Task: estimate the r2SCAN meta-GGA result for Ba$_{2}$Gd(CO$_{3}$)$_{2}$F$_{3}$ (Pbcn, #60).
Answer: rms displacement at 298 K (Ba, a) 0.097 Å, rms displacement at 298 K (Ba, b) 0.090 Å, rms displacement at 298 K (Ba, c) 0.083 Å, rms displacement at 298 K (Gd, a) 0.079 Å, rms displacement at 298 K (Gd, b) 0.084 Å and rms displacement at 298 K (Gd, c) 0.076 Å

Q: What does r2SCAN meta-GGA give for Ag$_{2}$ScGaS$_{4}$ (I-4, #82)?
A: The rms displacement at 298 K (Ag, c) is 0.202 Å, the rms displacement at 298 K (Ag, perpendicular to c) is 0.187 Å, the rms displacement at 298 K (Sc, c) is 0.117 Å, the rms displacement at 298 K (Sc, perpendicular to c) is 0.126 Å, the rms displacement at 298 K (Ga, c) is 0.122 Å and the rms displacement at 298 K (Ga, perpendicular to c) is 0.121 Å.

Task: estimate the r2SCAN meta-GGA result for D022 TaNi$_{3}$.
Answer: rms displacement at 298 K (Ta, c) 0.056 Å, rms displacement at 298 K (Ta, perpendicular to c) 0.054 Å, rms displacement at 298 K (Ni, c) 0.064 Å and rms displacement at 298 K (Ni, perpendicular to c) 0.063 Å

Task: estimate the r2SCAN meta-GGA result for pseudobrookite-type magnesium dititanate.
Answer: rms displacement at 298 K (Mg, a) 0.073 Å, rms displacement at 298 K (Mg, b) 0.072 Å, rms displacement at 298 K (Mg, c) 0.069 Å, rms displacement at 298 K (Ti, a) 0.060 Å, rms displacement at 298 K (Ti, b) 0.062 Å and rms displacement at 298 K (Ti, c) 0.067 Å

Q: What does r2SCAN+U give for Co$_{7}$O$_{2}$(AsO$_{6}$)(AsO$_{4}$) (Imma, #74)?
A: The rms displacement at 298 K (Co, a) is 0.074 Å, the rms displacement at 298 K (Co, b) is 0.069 Å, the rms displacement at 298 K (Co, c) is 0.075 Å, the rms displacement at 298 K (As, a) is 0.059 Å, the rms displacement at 298 K (As, b) is 0.060 Å and the rms displacement at 298 K (As, c) is 0.060 Å.

Task: estimate the r2SCAN meta-GGA result for CuScF$_{5}$ (C2/c, #15).
Answer: rms displacement at 298 K (Cu, a) 0.076 Å, rms displacement at 298 K (Cu, b) 0.106 Å, rms displacement at 298 K (Cu, c) 0.087 Å, rms displacement at 298 K (Sc, a) 0.072 Å, rms displacement at 298 K (Sc, b) 0.083 Å and rms displacement at 298 K (Sc, c) 0.077 Å

Q: What does r2SCAN meta-GGA give for HfP$_{2}$S$_{6}$ (P4$_{2}$/m, #84)?
A: The rms displacement at 298 K (Hf, c) is 0.090 Å, the rms displacement at 298 K (Hf, perpendicular to c) is 0.116 Å, the rms displacement at 298 K (P, c) is 0.091 Å, the rms displacement at 298 K (P, perpendicular to c) is 0.113 Å, the rms displacement at 298 K (S, c) is 0.118 Å and the rms displacement at 298 K (S, perpendicular to c) is 0.133 Å.

Q: What does r2SCAN meta-GGA give for In$_{2}$SnO$_{5}$ (Cmcm, #63)?
A: The rms displacement at 298 K (O, a) is 0.109 Å, the rms displacement at 298 K (O, b) is 0.078 Å and the rms displacement at 298 K (O, c) is 0.077 Å.

Task: estimate the r2SCAN meta-GGA result for DyMgSn (I4/mmm, #139).
Answer: rms displacement at 298 K (Dy, c) 0.082 Å, rms displacement at 298 K (Dy, perpendicular to c) 0.084 Å, rms displacement at 298 K (Mg, c) 0.097 Å, rms displacement at 298 K (Mg, perpendicular to c) 0.103 Å, rms displacement at 298 K (Sn, c) 0.086 Å and rms displacement at 298 K (Sn, perpendicular to c) 0.082 Å

Q: What does r2SCAN meta-GGA give for Cs2H6TeO6Cl2 (P21/c)?
A: The rms displacement at 298 K (Cs, a) is 0.184 Å, the rms displacement at 298 K (Cs, b) is 0.159 Å, the rms displacement at 298 K (Cs, c) is 0.161 Å, the rms displacement at 298 K (H, a) is 0.195 Å, the rms displacement at 298 K (H, b) is 0.201 Å and the rms displacement at 298 K (H, c) is 0.210 Å.

Task: estimate the r2SCAN meta-GGA result for strontium metaantimonate (P6$_{3}$/mcm, #193).
Answer: rms displacement at 298 K (Sr, c) 0.077 Å, rms displacement at 298 K (Sr, perpendicular to c) 0.088 Å, rms displacement at 298 K (Sb, c) 0.077 Å, rms displacement at 298 K (Sb, perpendicular to c) 0.062 Å, rms displacement at 298 K (O, c) 0.092 Å and rms displacement at 298 K (O, perpendicular to c) 0.086 Å

Task: estimate the r2SCAN meta-GGA result for silver(I) metaphosphate (P2$_{1}$/c, #14).
Answer: rms displacement at 298 K (Ag, a) 0.143 Å, rms displacement at 298 K (Ag, b) 0.132 Å, rms displacement at 298 K (Ag, c) 0.172 Å, rms displacement at 298 K (P, a) 0.100 Å, rms displacement at 298 K (P, b) 0.106 Å and rms displacement at 298 K (P, c) 0.107 Å